| Compound | Symmetry | Case | Method | Result |
|---|---|---|---|---|
| tetragonal TaZn2Al | P4/mmm | - | r²SCAN | shear modulus 95 GPa; Young modulus 234 GPa |
| hexagonal NiCr2O7 (nickel dichromate) | P63/m | temperature: 300 | r2SCAN+U | four-phonon scattering fraction for heat-carrying modes at room temperature from the Boltzmann transport equation with r2SCAN+U 31.4 %; phonon mean free path at 50% cumulative lattice thermal conductivity at room temperature (BTE, r2SCAN+U) 17.0 nm |
| rhombohedral Ge2SbTe2 | R3m | - | r2SCAN+rVV10 | formation energy 0.0 eV atom⁻¹ |
| hexagonal CuBe2CoO4 | P63/mmc | - | r2SCAN+U | four-phonon scattering fraction for heat-carrying modes at room temperature from the Boltzmann transport equation with r2SCAN+U 4.5 % |
| rhombohedral Zn2In3GaO8 | R-3m | temperature: 300, bands: hse06, carriers: electrons, doping: 19 | strained cells' levels (r2SCAN, without spin-orbit coupling) | CBM deformation potential E_def 5.5 eV |
| tetragonal TaMo2B3O12 | I41/amd | - | r2SCAN+U | formation energy -2.5 eV atom⁻¹ |
| monoclinic Cs2GeSbS4I | P21 | - | r2SCAN+rVV10 | total magnetic moment per atom 0.0 μB per atom |
| cubic Zr3In | Pm-3m | - | isotropic Eliashberg theory in r2SCAN | Tc (isotropic Migdal–Eliashberg) 0.5 K |
| rhombohedral KSnBi | R3m | - | r²SCAN | formation energy -0.4 eV atom⁻¹ |
| perovskite yttrium orthoferrite | - | - | r2SCAN+U | total magnetic moment per atom 0.0 μB per atom |
| rhombohedral MgSi2P2Cl2 | R-3m | - | r2SCAN+rVV10 | phonon MFP at 50% of cumulative κL at room temperature from the Boltzmann transport equation with r2SCAN 91.7 nm; average lattice thermal conductivity κL at room temperature without isotope scattering (Boltzmann transport equation, r2SCAN) 28.90 W/mK; r2SCAN BTE 4ph share of heat-carrying phonon scattering at room temperature 11.0 % |
| HgZnGeS4 | I-4 | - | r2SCAN+rVV10 | bulk modulus B0 47 GPa |
| Mg2TiO3 | P-3m1 | - | r²SCAN | chroma 18; L* value 69; CIELAB red–green component -11; b* 14; solar-weighted absorptance of a planar surface 63 %; luminous transmittance in daylight (200 nm film) 0.00 % |
| monoclinic Li3Ba2NbN4 | C2/c | - | HSE06 | formation energy -0.9 eV atom⁻¹ |
| willemite-II silicon nitride | - | - | TASK | computed offset of the lowest direct gap above the band gap from the TASK meta-GGA 0.21 eV |
| Sr2Fe2O5 | Pbam | (121) surface | r²SCAN | specific surface energy 1.1 J m-2 |
| rhombohedral MgGe4Se5 | R3m | - | r2SCAN+rVV10 | total magnetic moment per atom 0.0 μB per atom |
| orthorhombic PbTiTeO6 | Pna21 | - | r²SCAN | density ρ 6.94 g/cc; decomposition energy (negative if stable) 20 meV/atom; cohesive energy 4.89 eV atom⁻¹ |
| orthorhombic SrSc2O4 (strontium scandate) | Cmcm | - | HSE06 | 300 K lattice thermal conductivity (LTC) along a from the Peierls–Boltzmann equation using HSE06 10.72 W/mK; κL along b at room temperature (BTE, HSE06) 6.65 W/mK; lattice thermal conductivity along the c axis at room temperature (BTE, HSE06) 7.50 W/mK; phonon mean free path at 50% cumulative lattice thermal conductivity at room temperature (BTE, HSE06) 29.0 nm; isotopically pure mean κL at room temperature (HSE06, BTE) 8.31 W/mK; HSE06-BTE ratio of four-phonon to total scattering for heat-conducting modes at room temperature 6.6 % |
| Ti9SiO20 | I-4 | - | r2SCANh | density ρ 3.92 g/cc |
| monoclinic CdBe2Te3 | Cc | - | r2SCAN+rVV10 | formation energy -0.5 eV atom⁻¹ |
| K2Sn2Se3 | I213 | - | r²SCAN | bulk modulus B0 10 GPa |
| triclinic (NH4)2K10NaZn6RhF28 | P1 | - | r2SCAN+rVV10 | total magnetic moment per atom 0.0 μB per atom |
| tetragonal MgNbN2 | I41/amd | - | r2SCAN, for the best-conducting or the mean polarisation | lowest plasmon energy for the most conductive or the average polarisation 2.12 eV |